Simulation summary

Crystal	Symmetry	Case	Method	Remark	Result
Ge3NiSr	I4mm	-	HISS	-	N(E) within ~0.4 eV of E_F 0.264 states/eV per atom
Ni3GeSi2	P21/m	neutral Ge-on-Ni antisite (next to 1 Ge, 4 Ni and 5 Si), 24-atom cell	HISS	-	N(E) within ~0.4 eV of E_F 0.308 states/eV per atom
As3La2PPd4	P-4m2	As_Pd^{0} center (site 2 of 3), 40-atom supercell	OFR2	-	N(E) within ~0.4 eV of E_F 0.369 states/eV per atom
W2TiMoS8	P3m1	neutral S vacancy (site 6 of 8), 48-atom cell	HSE06+D3(BJ)	-	N(E) within ~0.4 eV of E_F 0.098 states/eV per atom
Co2HfSi2	I4/mmm	-	HSE	-	N(E) within ~0.4 eV of E_F 0.287 states/eV per atom
Mg2S3SeZn2	P4/mmm	-	rMS-RPBEl	-	N(E) within ~0.4 eV of E_F 0.132 states/eV per atom
Al3N2As	P3m1	neutral Li interstitial, 36-atom cell	HSE	-	N(E) within ~0.4 eV of E_F 0.081 states/eV per atom
Hf2S5TaTe	P1	Se_S center (site 2 of 5), substituted fraction x = 1/20	vdW-DF-C09	doubtful: the cells may differ in a second way, such as a distortion that only some of them made, so their differences needn't come from the stated change	N(E) within ~0.4 eV of E_F 0.276 states/eV per atom
Pt3Si	Pnma	-	N12	-	N(E) within ~0.4 eV of E_F 0.324 states/eV per atom
S3Sc5SeSi	Cm	-	GGA-PBEsol	-	N(E) within ~0.4 eV of E_F 0.418 states/eV per atom; Hill-averaged shear modulus G_H 59.44 GPa; Young's modulus (Voigt–Reuss–Hill average) 148.2 GPa; mixing energy relative to Sc5SiSe4 and Sc5SiS4 in the I4/m structure 7.284 meV per atom; Voigt-Reuss-Hill Poisson ratio ν_VRH 0.247; longitudinal wave speed c_L in a polycrystal 6.717 km s⁻¹
C4Nb3Zr	R-3m	-	MS2	-	N(E) within ~0.4 eV of E_F 0.328 states/eV per atom
CFeY2Zn	P4/mmm	-	GGA-PBEsol	-	N(E) within ~0.4 eV of E_F 0.487 states/eV per atom
Co5Fe4Ni7	P2/m	v_Fe^{0} center (site 4 of 4), 32-atom supercell	r2SCAN+rVV10	-	N(E) within ~0.4 eV of E_F 0.712 states/eV per atom; spin polarization P close to the Fermi level -62.65 %; total spin magnetic moment of the cell 48.25 Bohr magnetons; largest local magnetic moment (spin contribution) 3.099 Bohr magnetons
B1 CrN	-	Al_Cr center, x_Al = 6.25%	r²SCAN	not the ground state	N(E) within ~0.4 eV of E_F 0.424 states/eV per atom; spin polarization P close to the Fermi level 84.10 %; total spin magnetic moment of the cell 44.12 Bohr magnetons; largest local magnetic moment (spin contribution) 2.633 Bohr magnetons
1T''-VTe2	C2/m	-	r2SCAN+D3(BJ)	-	N(E) within ~0.4 eV of E_F 0.602 states/eV per atom
Al2Pd2Ti3	R-3m	-	optB88-vdW	-	N(E) within ~0.4 eV of E_F 0.881 states/eV per atom; spin polarization P close to the Fermi level 8.92 %; largest local magnetic moment (spin contribution) 1.050 Bohr magnetons